Calculated properties

| crystal | case | method | remark | energy of the activated complex relative to the free gas and the bare glass [eV] |
|---|---|---|---|---|
| SiOCN glass (H atomic fraction 11%, model stoichiometry Si40O40N18C10H14) | reaction Si-N + H2S → Si-SH + H-N of one molecule with one Si-N bond, lowest value found among bonds of this type | PBE0-D3(BJ) on r²SCAN+rVV10 geometries | barely checked against measurements; the glass is a bond-switching model; probably about 0.2 eV too low, to judge by coupled cluster on molecules; the attacked bond doesn't fully break | 0.06 |
| a-Si:H supercell of composition H12Si108 (hydrogen atomic fraction 10%) | reaction Si-Si + CH3OH → Si-OCH3 + H-Si of one molecule with one Si-Si bond, at one 2.45 Å bond picked for a low transition state, with the attacked Si bonded to 1 H and 3 Si, and the leaving Si to 4 Si at angles of 109°, 119° and 122° to the bond | r²SCAN on r²SCAN+rVV10 geometries | barely checked against measurements; a learned potential made the glass; some cells of the glass have a lower form; probably about 0.2 eV too low, to judge by coupled cluster on molecules | 1.02 |
| Hf2Si2O5N2 with an amorphous structure | reaction Si-O + H2 → Si-H + H-O of one molecule with one Si-O bond, lowest value found among bonds of this type | rev-vdW-DF2 on r²SCAN+rVV10 geometries | barely checked against measurements; a learned potential made the glass; probably about 0.2 eV too low, to judge by coupled cluster on molecules; the search is unsure in glasses with a metal; the attacked bond doesn't fully break; a higher saddle may lie on the way | 1.17 |